First-principles data

| formula | symmetry | case | method | remark | result |
|---|---|---|---|---|---|
| Li3TlTe3 (lithium thallium telluride) | Pm-3m, No. 221 | Mg on the Tl site, 1/8 substitution | r2SCAN+rVV10 | doubtful | substitution energy -1.19 eV |
| Mg8TeS3Se4 | R-3m, No. 166 | - | PBEsol | - | volume 19.9 Å³/atom |
| Sb2SeTe2 | Pm, No. 6 | - | PBE+D3(BJ) | - | mean spacing of the layers 9.789 Å |
| ordered CdSe0.5Te0.5 | P2, No. 3 | neutral missing Se atom (site 2 of 2), 24-site supercell, all Δμ = 0 relative to the elemental phases | LDA | - | formation energy 2.74 eV |